DFT results

Q: What does RPBE//r2SCAN+rVV10 give for the etch step (*Si)2CCl2 + HCl(g) → (*Si)CHCl2 + *SiCl (HCl breaking the C-Si back bond; once the site has reacted with 1 Cl2; C in place of the reacting Si atom) on Cl-terminated Si(100)-(2×1) (one Cl per dimer atom) (simulation cell of 1.18 nm²) (remark: r2SCAN+rVV10 missed its lab check on barriers; a lower path may exist; includes the strain of a crowded layer)?
A: The reaction barrier measured from the adsorbed initial state is 2.73 eV, the relative TS energy (separated reactants = 0) is 2.80 eV, the reverse barrier is 2.48 eV and the overall E<sub>a</sub> (max. rise from any state to a later state) is 2.80 eV.

Q: What does ωB97M-V/SMD//B3LYP-D4 give for H<sub>3</sub>PO<sub>4</sub>-induced Hf–N bond rupture in the oxidized hafnium nitride surface model Hf(OH)<sub>3</sub>-NHHf(OH)<sub>3</sub> under aqueous conditions (extra explicit waters: 3, etchant: 1 M, path: new group binds to the metal first) (remark: this method missed its lab check; rough, as its top isn't a saddle; the metal has fewer neighbors than in many solids, so may react far more easily than its film; the metal may hold too few waters; ωB97M-V's barriers on metals are below measured ones; forms with a further bridge, which can be much lower, were left out)?
A: The gas-phase electronic contribution to the activation free energy at 25 °C is 93.8 kJ mol⁻¹, the continuum solvation contribution to the Gibbs energy of activation at 25 °C is -19.1 kJ mol⁻¹, the ZPE contribution to ΔG‡ at 25 °C is -7.0 kJ mol⁻¹, the thermal enthalpy correction to ΔG‡ (excluding ZPE) at 25 °C is 0.5 kJ mol⁻¹ and the entropic contribution (−TΔS‡) to the Gibbs free energy of activation at 25 °C is -0.8 kJ mol⁻¹.

Task: estimate the r2SCAN+rVV10 result for the reaction Si-O + H2S → Si-SH + H-O of one molecule with one Si-O bond in methylated silica glass (SiCOH) with three Si atoms for every two methyl groups (simulation cell Si<sub>27</sub>C<sub>18</sub>O<sub>45</sub>H<sub>54</sub>) (at one 1.63 Å bond picked for a low transition state, with the attacked Si bonded to 3 O and 1 C, and the leaving O to 2 Si at an angle of 140° to the bond, before the molecule comes) (remark: the glass is a bond-switching model).
Answer: net Bader charge of the silicon atom under attack 3.15 e and Bader effective charge of the departing O atom -1.65 e

Task: estimate the r2SCAN ΔSCF on HSE06 geometries result for an O atom (bonded to 2 Si at 1.62 to 1.64 Å with an angle of 132°; 3.9 Å from the defect's centre; 1.7 Å into the Si from the interface) at a regular Si-Si bond with added H (charge -1; 0.5 Å into the Si from the interface) in a stack of atomistic model 3 of SiO<sub>2</sub> on the (001) surface of silicon (remark: atoms' shifts narrowly missed their lab check; one small model of the interface; the passivant doesn't stay bonded at the defect; the named bond stays whole, and another breaks; includes this model's interface dipole).
Answer: E<sub>B</sub> − ⟨E<sub>B</sub>⟩ for O 1s (average taken inside the amorphous SiO<sub>2</sub> without the defect) -1.89 eV

Q: What does DFT (r2SCAN) give for a Zn atom (bonded to 4 O; 3.80 Å from the defect) at an O vacancy holding one H (charge -1; as H on metal; the missing O was bonded to 2 In and 1 Ga; nearest metals Zn at 1.7 Å, In at 2.0 Å, In at 2.5 Å, Zn at 3.0 Å and Ga at 3.5 Å) in amorphous InGaZnO<sub>4</sub> quenched at 270 K/ps (remark: not checked against measurements; a learned potential made the glass; it may ionize in a larger cell; metals trap two of the electrons, and in HSE06 such forms are almost never as stable as charge +1; without the cell's charged background, about 0.2 eV higher per unit of positive charge; with the core hole its sign may differ)?
A: The initial-state ΔBE(Zn 1s) vs. the Zn mean in the defect-free film is 0.06 eV and the initial-state ΔBE(Zn 1s) vs. the same atom without the defect is 0.05 eV.

Task: estimate the rev-vdW-DF2 with HSE06 band edges result for the Ta<sub>i</sub> defect in rutile titanium dioxide (using elemental reference phases for the atomic chemical potentials) (remark: a lower state may be missing; an unsure finite-size correction; the guest may have taken a host atom's site; not checked against measurements).
Answer: formation energy with the Fermi level at midgap -6.12 eV and energetically most favorable charge state, Fermi level halfway between VBM and CBM 5 e

Task: estimate the rev-vdW-DF2 result for H<sub>2</sub>O(ads) on CoSi<sub>2</sub>(111) with Si termination.
Answer: ΔE<sub>ZPE</sub> upon adsorption 0.07 eV, adsorbate net charge from Bader charge analysis -0.02 e, adsorbate-induced work function change, one adsorbate per 1.12 nm² -0.50 eV and highest-frequency harmonic mode of the adsorbate 3550 cm⁻¹

Task: estimate the PBE0-D3(BJ) result for the gas-phase reaction W(NtBu)2(OEt)2 → W(NtBu)2(OEt) + OEt.
Answer: interatomic distance from tungsten to the oxygen atom of the leaving ligand in the reactant 1.887 angstrom, total Wiberg-Mayer bond order to the leaving ligand 0.84, reciprocal of the compliance constant of the bond that breaks 399 N/m, QTAIM charge of the leaving ligand in the reactant -0.58 e and electronic dissociation energy with fragments kept at their geometries in the reactant 452 kJ mol⁻¹

Q: What does HSE06 (partly with r2SCAN force constants) + T-matrix and Boltzmann transport give for the Y<sub>C</sub> defect in cubic diamond (carbon) (neutral charge state with 1 unpaired electron) (remark: the same calculation in r2SCAN missed its lab check; leaves out scattering by the defect's spin or reorientation; from a small supercell, whose images affect the defect strongly; rough, as an atom is too loosely held to be harmonic)?
A: The κ<sub>L</sub> at 300 K with 1 × 10¹⁷ defects/cm³ is 2580 W m⁻¹ K⁻¹, the 300 K lattice thermal conductivity at a defect density of 1E18 cm-3 is 2360 W m⁻¹ K⁻¹, the lattice thermal conductivity at 300 K for a defect concentration of 1 × 10¹⁹ cm⁻³ is 1450 W m⁻¹ K⁻¹ and the lattice thermal conductivity at 300 K for a defect concentration of 1 × 10²⁰ cm⁻³ is 401 W m⁻¹ K⁻¹.

Q: What does B2GP-PLYP-D3(BJ)//ωB97X-D3(BJ) give for gaseous WO(NMe2)⁻ (triplet, anion of: (dimethylamido)oxotungsten) (remark: the singlet is spin-contaminated, so the true gap is probably about twice this; a ground state's spin is unsure)?
A: The ΔE<sub>elec</sub>(singlet − triplet) is 0.25 eV.

Q: What does r2SCAN on r2SCAN+rVV10 geometries give for a surface Mo atom (bonded to H and 10 Mo, and to B of the adsorbate; 0.1 Å above the adsorbate-free surface's top heavy atom; one of 3 alike) beside reacted B2H6 (split into B2H5 (on Mo) and H (on Mo)) on clean Mo(110) surface (areal coverage of 0.89 per square nanometer) (remark: other products may be lower)?
A: The ground-state partial charge on Mo from Bader analysis is 0.19 e, the Bader charge of Mo with the core hole (hole charge included) is -0.26 e and the max–min spread in initial-state Mo 3d5/2 chemical shifts among like atoms is 0.21 eV.

Task: estimate the r2SCAN+rVV10 on rescaled rev-vdW-DF2 geometries result for Cl_Ni in NiAl(110) (Al/Ni-terminated, site depth 0.2 Å) (structural relaxation displaces chlorine from the site) (remark: the same calculation in rev-vdW-DF2 missed its lab check on pure metals).
Answer: ΔE<sub>sub</sub> for μ(Cl) = E(HCl gas) − ½ E(H<sub>2</sub> gas) and μ(Ni) = E(FM solid Ni) -0.41 eV and energy of segregation from the corresponding site 4.2 Å deep to this site (negative if favorable) -5.05 eV

Task: estimate the HSE06 on r2SCAN geometries result for an O atom (bonded to 2 Ga and 1 Zn; 3.25 Å from the defect) at an O vacancy holding one H (charge -1; as H on metal; the missing O was bonded to 4 Zn; nearest metals Zn at 1.6 Å, Zn at 1.8 Å, Zn at 1.9 Å, Zn at 2.1 Å and Zn at 2.9 Å) in amorphous GaZnO_x (Ga/Zn = 1/2) (remark: such values missed their lab check; a learned potential made the glass; it may ionize in a larger cell; metals trap two of the electrons, and in HSE06 such forms are almost never as stable as charge +1).
Answer: ¹⁷O quadrupolar coupling constant C_Q 5.36 MHz

Q: What does HISS give for an O vacancy near the interface of amorphous Al2O3 on amorphous In3GaZn2O8 (3.9 Å into the amorphous In3GaZn2O8 from interface 1, at a site bonded to 1 Ga + 2 In + 1 Zn) (remark: one site in one model; one charge is only metastable; the glass itself may hold the carrier; the defect moves or rebonds away from this site; not converged with the cell's size; a charge may be bound only by the small cell; a lower structure may be missing; the same calculation in HSE06 missed its lab check)?
A: The +2/+1 trap level above the valence band edge of amorphous In<sub>3</sub>GaZn<sub>2</sub>O<sub>8</sub> is 3.94 eV.

Q: What does PBEsol + Boltzmann transport with a constant mean free path give for Pt3Sb (space group I4/mmm) (r2SCAN structure) (remark: the same calculation in r2SCAN missed its lab check; so anisotropic that a polycrystal's value can lie far from the mean)?
A: The ordinary Hall coefficient R<sub>0</sub> at 295 K in a weak field parallel to a (negative for electron-like carriers) is 9.58 ×10⁻¹⁰ m³/C, the ordinary Hall coefficient R<sub>0</sub> in the low-field limit (T = 295 K, H ∥ c, negative for electrons) is 8.50 ×10⁻¹⁰ m³/C and the orientation-averaged normal Hall coefficient at 295 K (low field, negative for n-type conduction) is 9.22 ×10⁻¹⁰ m³/C.

Q: What does DFT (LDA) give for a coherent, periodic multilayer of rock-salt-type SrO and BaO with layers parallel to (110) (alternating 1 and 1 cation layers, zero stress, space group P4mm, pseudocubic axes with a ≤ b) (remark: not checked against measurements; functionals disagree on how polar it is)?
A: The average Sr polar off-centering along a is 0.000 angstrom, the mean polar displacement Δ_Sr along b is 0.000 angstrom and the average Sr polar off-centering along c is 0.157 angstrom.